DFT results

Q: What does r2SCAN+SOC give for the (100) surface of La3AuAg3 in Imm2 (9.3 Å film)?
A: The DOS near EF (about ±0.2 eV) is 0.780 states/eV per atom.

Task: estimate the DFT (PBEsol) result for a (100)-oriented surface of tetragonal Cr8N in P42/mnm, No. 136 (12.4 Å film).
Answer: DOS near EF (about ±0.2 eV) 1.006 states/eV per atom